When a Si dangling bond (backed by three O) with added OH (charge 0; 2.6 Å into the amorphous SiO2 from the interface; nearest its centre are O at 0.5 Å, H at 1.0 Å and Si at 1.3 Å) in a stack of SiO2 on Si(001) is calculated with PBEsol on HSE06 geometries (remark: atoms' shifts narrowly missed their lab check; one small model of the interface), the defect-induced initial-state Si 2p core-level shift for one atom 3.9 Å from the defect center is 0.11 eV, the defect-induced Si 2p BE shift without final-state effects (one atom 4.0 Å from the defect center, lower signed value of the 2 site types there) is -0.08 eV, the initial-state ΔBE(Si 2p) due to the defect (single atom, higher ΔBE of 2 site types 4.0 Å from defect center) is 0.01 eV, the defect-induced initial-state Si 2p core-level shift for one atom 4.1 Å from the defect center is -0.01 eV and the defect-induced initial-state O 1s binding-energy shift averaged over 2 atoms 4.6 Å from the defect center is 0.01 eV.
We ran PBEsol on HSE06 geometries on a Si vacancy (charge +1; spin moment 1 μB; 6.8 Å into the 4H-SiC from the interface; nearest its centre are C at 0.5 Å, C at 1.7 Å and C at 1.7 Å) in a stack of SiO2 on 4H-SiC(11-20) (remark: atoms' shifts narrowly missed their lab check; one small model of the interface; atoms move off their sites) and found that its mean initial-state Si 2p core-electron binding energy shift (ΔCEBE) induced by the defect on 2 atoms lying 3.1 Å from its centre, the higher in value of 2 classes at that radius is 0.95 eV, its defect-induced initial-state C 1s core-level shift for one atom 3.1 Å from the defect center is 0.55 eV and its defect-induced initial-state Si 2p core-level shift for one atom 3.2 Å from the defect center is 0.80 eV.
When interstitial O (charge 0; 1.1 Å into the amorphous SiO2 from the Si/SiO2 interface at the channel's upper face; nearest its centre are O at 0.0 Å, Si at 1.6 Å and Si at 1.6 Å) in a stack of HfO<sub>2</sub>/SiO<sub>2</sub>/(001) Si heterostructure is calculated with PBEsol on HSE06 geometries (remark: atoms' shifts narrowly missed their lab check; one small model of the interface; atoms move off their sites), the defect-induced initial-state Si 2p core-level shift for one atom 3.2 Å from the defect center is -0.06 eV, the defect-induced initial-state O 1s core-level shift for one atom 3.7 Å from the defect center is -0.03 eV, the defect-induced Si 2p BE shift without final-state effects (one atom 3.8 Å from the defect center, lower signed value of the 2 site types there) is -0.10 eV, the initial-state ΔBE(Si 2p) due to the defect (single atom, higher ΔBE of 2 site types 3.8 Å from defect center) is -0.03 eV, the defect-induced initial-state Si 2p core-level shift for one atom 3.9 Å from the defect center is -0.06 eV and the defect-induced initial-state O 1s core-level shift for one atom 4.0 Å from the defect center is 0.01 eV.